{"formula": "aqueous [Co(C2H7O7P2)(H2O)4]²⁺", "case": "octahedral, singlet, ligand bound by 2 phosphoryl O, protonated at alcohol O and phosphoryl O ×3; ligand, in any protonation state: 1-hydroxyethane-1,1-diphosphonate", "xc": "B3LYP-D4/C-PCM with 12 explicit outer waters", "remark": "a species may have a lower form", "mean coordination bond length ⟨Co–O(phosphoryl)⟩ [Å]": 1.904, "mean Co–O(aqua) distance [Å]": 1.918, "number of hydrogen bonds donated to outer-sphere water molecules": 10, "number of hydrogen bonds donated to the solute by outer-shell water molecules": 4}